Crystal	System	Method	Remark	d(O_mol···Cl_inh), shortest [Å]	Height of the precursor Ru atom above the topmost heavy atom of the undisturbed layer [Å]	net charge of the adsorbed molecule by Bader charge analysis [e]
clean (111) surface of copper	RuO4 adsorbed on a full inhibitor layer of trichloro(propyl)silane (bound by Si(nPr)Cl3 → SiC3H7Cl2* + Cl*; 2.0 per nm²), slab cell with a surface area of 1.48 nm²	r2SCAN+rVV10	it binds more strongly between the inhibitors	3.18	0.8	-0.34